Simulation summary

crystal; case; functional; remark; C_Q (e²qQ/h) of ¹⁷O [MHz]
amorphous InGaZnO4 of low density (4.75 g/cm³); "O atom (bonded to 1 In, 1 Ga and 1 Zn; 3.80 Å from the defect) at interstitial H (charge +1; as a hydroxyl; nearest metals Zn at 2.4 Å, Zn at 2.4 Å, Ga at 2.7 Å, In at 2.9 Å and Zn at 3.4 Å)"; LAK on r2SCAN geometries; "such values missed their lab check; a learned potential made the glass"; 4.16